monoclinic Sn2Pb3S2Te3 in Cm was studied in PBEsol, where its ρ_calc equals 7.435 g/cm³, its nearest-neighbor distance averaged over all atoms equals 3.015 Å, its a-axis lattice constant equals 7.543 Å, its lattice constant b equals 4.358 Å, its lattice parameter c equals 17.93 Å and its cell angle beta (conventional cell) equals 98.07 deg. Within HSE06, trigonal Si5C in P3m1 is found to have a density of states N(E) averaged over approximately E_F ± 0.2 eV of 0.016 states/eV per atom.